Computed values

We ran DFT-r2SCAN on Ni7PdSi8 in P-1 and found that its net moment is 0.00 μB/atom.

We ran DFT-r2SCAN on monoclinic CuBSeS in Cc and found that its volume is 15.4 Å³/atom.

When tetragonal BeAg₂GeSe₄ in I4̄ is calculated with AFQMC on cohesion (against r2SCAN), the correction by AFQMC to the cohesive energy is 0.05 eV per atom.

When Li2Sr2Nb3O10 in I4/mmm (u: 3.1, j: 0.0, double counting: following, bands: pbesol, kelvin: 600) is calculated with PBEsol+DMFT at 600 K with U = 3.1 eV and J = 0 eV, the magnetic ions' share of the states at the poorer edge of the gap by DMFT, taken as 0 if there is no gap or a wide band sets it is 0.00 %.

We ran G0W0 with spin-orbit coupling on monoclinic ZnLiNaTe₂ in P2/m and found that its calculated band gap is 2.65 eV.

We ran DFT-r2SCAN on the (0001) surface of Sr2TeCl2 in P-3m1 and found that its surface energy is 0.18 J/m2.

We ran DFT-PBEsol on the (001) surface of La3Ni2Ge2 in Immm (no spin) and found that its work function is 2.58 eV.

We ran DFT-r2SCAN on orthorhombic CaAlO₄B(010) surface in Ccc2 and found that its surface energy is 0.44 J/m2.

When triclinic InSiS₃ in P1 is calculated with DFT-r2SCAN, the net moment is 0.00 μB/atom.

We ran DFT-r2SCAN on hexagonal RuScGe(202̄1) surface in P6̄2m and found that its surface energy is 1.94 J/m2.

We ran DFT-HSE06 on cubic IrPS in P2₁3 and found that its energy of formation is -0.95 eV/atom.

We ran DFT-r2SCAN on tetragonal HgAg₂GeSe₄ in I4̄2m and found that its net moment is 0.00 μB/atom.

We ran DFT-r2SCAN on the (01-11) surface of Sc3CuGa2 in P-3m1 and found that its surface energy is 1.42 J/m2.

When monoclinic MoVF₆ in C2/m is calculated with PET-OMat corrected by r2SCAN, by classical dynamics, the mean linear thermal expansion from 300 to 800 K is 19.0 10⁻⁶/K.

When cubic RhNbSb in F4̄3m is calculated with DFT-r2SCAN, the energy of formation is -0.44 eV/atom.

We ran DFT-r2SCAN on tetragonal Ga₃Fe₂Mn₄ in I4/mmm and found that its shear modulus is 39 GPa and its Young's modulus is 103 GPa.